First-principles data

SiO2 glass of ordinary density modelled by the bond-switching method, one CH4 molecule, solute at rest in its lowest-energy site in one amorphous cell, centred 3.07 Å from the nearest atom of the solute-free host, minimum solute–host separation r(H–O) = 2.56 Å
functional: r²SCAN+rVV10
remark: the glass is a bond-switching model
ω_harm of the guest (13th highest mode, fixed host): 150 1/cm
ω_harm of the guest (14th highest mode, fixed host): 110 1/cm
ω_harm of the guest (15th highest mode, fixed host): 90 1/cm

amorphous SiO2 with one OH group per six Si atoms (Si36O75H6 model), one Kr atom, at the top of the barrier for crossing a ring of 7 Si and 7 O at one periodic cell's bottleneck, centred 2.16 Å from the nearest atom of the undisturbed structure, closest gas–glass contact Kr–O 2.75 Å
functional: r²SCAN+rVV10
remark: the glass is a bond-switching model
highest harmonic frequency of the guest (host atoms fixed): 180 1/cm
2nd highest harmonic frequency from the guest-only partial Hessian: 110 1/cm

porous OSG (SiCOH) with CH3/Si = 2/3 (Si27C18O45H54 cell), one NH3 molecule, solute at rest in its lowest-energy site in one amorphous cell, centred 2.56 Å from the nearest atom of the solute-free host, minimum solute–host separation r(H–O) = 2.30 Å
functional: r²SCAN+rVV10
remark: the glass is a bond-switching model
highest harmonic frequency of the guest (host atoms fixed): 3550 1/cm
2nd highest harmonic frequency from the guest-only partial Hessian: 3540 1/cm
harmonic wavenumber ν̃ of the 3rd highest guest mode in a rigid glass matrix: 3430 1/cm
ω_harm of the guest (4th highest mode, fixed host): 1660 1/cm
ω_harm of the guest (5th highest mode, fixed host): 1640 1/cm
ω_harm of the guest (6th highest mode, fixed host): 1090 1/cm

a-C:H with 36 at.% H (modeled as C96H54), one Ne atom, saddle point at one simulation cell's bottleneck, 27-membered C ring, centred 1.46 Å from the closest atom of the pristine glass, closest contact Ne···H 1.97 Å
functional: r²SCAN+rVV10
remark: the glass is a bond-switching model
highest harmonic frequency of the guest (host atoms fixed): 300 1/cm
2nd highest harmonic frequency from the guest-only partial Hessian: 190 1/cm

P-doped amorphous SiO2 (PSG) with eight Si atoms for every P atom (simulation cell Si32P4O74), one Kr atom, solute at rest in its lowest-energy site in one amorphous cell, centred 3.02 Å from the nearest atom of the solute-free host, minimum solute–host separation r(Kr–O) = 3.21 Å
functional: r²SCAN+rVV10
remark: the glass is a bond-switching model
highest harmonic frequency of the guest (host atoms fixed): 80 1/cm
2nd highest harmonic frequency from the guest-only partial Hessian: 60 1/cm
harmonic wavenumber ν̃ of the 3rd highest guest mode in a rigid glass matrix: 40 1/cm